Computed values

According to r²SCAN-D4/SMD//B3LYP-D4 with 12 explicit outer waters, the aqueous equilibrium [Hf(HO2)(OH)3(H2O)2] ⇌ [Hf(O2)(OH)3(H2O)2]⁻ + H⁺ (ligand, in any protonation state: peroxide) (remark: the same calculation in ωB97M-V/SMD missed its lab check; the method's mean absolute error on like measurements is 2.6 log units) has an acid dissociation constant (pKa) at 25 °C of 4.1.

According to ωB97M(2)//PBE0-D3(BJ), the gas-phase reaction CuCp(C2H4) → CuCp + C2H4 (remark: this method missed its lab check) has a bond dissociation enthalpy at 298 K of 198.2 kJ mol⁻¹.

According to B2GP-PLYP-D3(BJ)//ωB97X-D3(BJ), electron-impact ion-pair formation from gas-phase Sn(OAc) giving Sn⁺ + OAc⁻ (remark: not checked against measurements) has a thermochemical onset at 0 K of 7.95 eV.

At the transition-state theory on r²SCAN+rVV10 level, the reaction [C2H5O]* + MoCl5 → Cl* + [C2H5O]MoCl4 at a full inhibitor layer of ethanol (bound by EtOH + OH* → C2H5O* + H2O; 5.6 per nm²) on Cu2O(100) slab with 5.6 bridge-bonded OH per nm² (native Cu oxide model) (1.43 nm² cell, gas at 10 Pa) (remark: not checked against measurements; from a constrained structure, not a true saddle; other bonds change too; the adsorbed precursor is ionized, so this holds only at about one per cell; with estimated vibrations) shows a log10 of the net turnover frequency in s⁻¹ at 250 °C, neglecting competing reactions of 4.1, a log10 of the net turnover frequency in s⁻¹ at 400 °C, neglecting competing reactions of 3.8 and a log10 of the net turnover frequency in s⁻¹ at 550 °C, neglecting competing reactions of 3.4.

According to HISS, a phosphorus substitutional on silicon complexed with hydrogen in an interstitial position in 4H-SiC (on the quasi-cubic site of Si, net spin 0 μB at charge +2 and 1 μB at charge +1, in a metastable form at charge +1) (remark: one charge is never the lowest (negative U); it has rearranged away from the named sites; the pair isn't bound at some charges; this method missed its lab check) has a charge-state transition level (+1/+2) referenced to the VBM of 2.54 eV and a charge-state transition level (+1/+2) under the CBM of 1.14 eV.

According to CCSD(T)//PBE0-D3(BJ), the gas-phase reaction Ga(OtBu) → Ga(OH) + Me2C=CH2 (remark: not checked against measurements) has a ΔH‡_298K for a single step of 260.8 kJ mol⁻¹.

At the RPBE//rev-vdW-DF2 level, Ir(Me-amd) adsorbed on Ir(111) (Me-amd: N,N'-dimethylacetamidinate) (remark: the same calculation in rev-vdW-DF2 missed its lab check) shows a formation energy relative to Ir(s), CH4(g), NH3(g) and H2(g) of 5.80 eV.

According to ωB97M-V//r²SCAN+rVV10, the reaction GaCl3(g) → GaCl2* + Cl* (dissociative adsorption; GaCl2 goes to the Ge atom and Cl to the Si atom) at the two atoms of one dimer (bare Si and bare Ge) on otherwise hydrogen-covered silicon (001)-(2×1) surface (2.36 nm² cell) (remark: not checked against measurements) has an E(product) − E(separated reactants) of -2.77 eV.

According to transition-state theory on r²SCAN+rVV10, the reaction HfCl4 → HfCl3* + Cl* on hexagonal La2O3(0001) surface with a hydroxyl density of 10.0 OH/nm² (1.20 nm² cell, gas at 10 Pa) (remark: this method missed its lab check on sticking probabilities; includes a rearrangement of the surface; other bonds change too; the product can fall back, so it assumes a further step that takes 1 s; the slab has a lower form; the surface has many forms, and lower ones may exist) has a log10 of the net turnover frequency in s⁻¹ at 150 °C, neglecting competing reactions of 3.3, a log10 of the net turnover frequency in s⁻¹ at 250 °C, neglecting competing reactions of 3.0, a log10 of the net turnover frequency in s⁻¹ at 350 °C, neglecting competing reactions of 2.7 and a log10 of the net turnover frequency in s⁻¹ at 450 °C, neglecting competing reactions of 2.5.

At the RPBE on rescaled r²SCAN geometries level, an unsupported Ø 1.05 nm nanowire with [100] axial orientation, made of NiSi2 (Fm-3m) (36 atoms per repeat, as Ni12Si24, 300 K, current along the wire) (remark: not checked against measurements) shows a Sharvin conductance at a Fermi-level offset of -0.2 eV of 8.27 G₀, a Sharvin conductance at a Fermi-level offset of -0.1 eV of 5.42 G₀, a Sharvin conductance at a Fermi-level offset of +0.1 eV of 6.94 G₀ and a Sharvin conductance at a Fermi-level offset of +0.2 eV of 7.51 G₀.

According to HSE06-D3(BJ)//r²SCAN+rVV10, an inhibitor layer of aniline (bound by aniline + OH* → C6H6N* + H2O) on wurtzite ZnO(0001) surface hydroxylated with 5.6 OH/nm² at bridging sites (1.44 nm² cell) (remark: r2SCAN+rVV10 missed its lab check on layers' densities and losses; the full layer is unfavourable at 200 °C and 100 Pa) has a reaction energy per molecule for raising the grafting density from 4.2 to 4.9 nm⁻² of 0.33 eV and a reaction energy per molecule for raising the grafting density from 4.9 to 5.5 nm⁻² of 1.33 eV.

At the DFT (r2SCAN) level, an In atom (bonded to 5 O and 1 H; to 5 O without the defect; 2.40 Å from the defect) at interstitial H (charge -1; as H on metal; nearest metals In at 1.8 Å, In at 2.0 Å, In at 2.4 Å, In at 3.2 Å and In at 3.6 Å) in amorphous InGaZnO_x (In/Ga/Zn molar ratio 4/1/1) (remark: such values missed their lab check, which had only other elements; a learned potential made the glass; the structure isn't a minimum in HSE06; usually not the lowest form at this charge; includes a lasting rearrangement of the glass) shows a ¹¹⁵In quadrupolar coupling constant C_Q of -236 MHz and an electric field gradient asymmetry parameter of 0.43.

At the r²SCAN+rVV10//rev-vdW-DF2 level, a NbAl3(101) slab (I4/mmm) (outer planes as cut: Nb/Al/Al/Al at depths of 0.0/0.9/1.8/2.6 Å, axes: 3.8 × 3.8 × 8.6 Å) (remark: not checked against measurements) shows a specific surface energy (at mid-range chemical potentials) of 3.53 J/m².

According to ωB97M-V/SMD//B3LYP-D4, hydrolytic cleavage of the aluminum–nitrogen bond of the AlN model compound Al(OH)2(H2O)-NHAl(OH)2(H2O) by H3O⁺ in aqueous acid (3 further explicit waters, etchant at 1 mol/L, hydrolysis) (remark: this method missed its lab check; includes the metal's uptake of water; the metal may hold too few waters; forms with a further bridge, which can be much lower, were left out) has a Gibbs energy change ΔG for forming the prereaction complex from the separated reactants at 25 °C of -28.6 kJ mol⁻¹, a relative Gibbs free energy of the Al–N cleavage TS at 25 °C (separated reactants = 0) of 33.4 kJ mol⁻¹ and a Gibbs free energy of the product complex relative to the separated reactants at 25 °C of -60.5 kJ mol⁻¹.

According to HISS, C on Si's site near the interface of nitrided SiO2 on 4H-SiC(11-20) (6.8 Å into the 4H-SiC from interface 2, at a site bonded to 4 C) (remark: one site in one model; shallow levels aren't counted) has a thermodynamically stable charge state over the entire 4H-SiC band gap of 0.00 e.

According to DFT (r2SCAN), an arsenic substitutional on oxygen in m-ZrO2 (on the 4e site with 3 Zr + 1 O neighbours at a mean 2.21 Å) has a Bader charge on As for defect charge state q = +5 of 1.70 e, a Bader charge on As for defect charge state q = +3 of 0.63 e, a Bader charge on As for defect charge state q = +1 of -0.33 e and a Bader charge on As for defect charge state q = -1 of -1.26 e.